crystal, space group, method, effective mass of electrons [m_e]
orthorhombic Cd3Zn2Se2Te3, #44, PBEsol, 0.06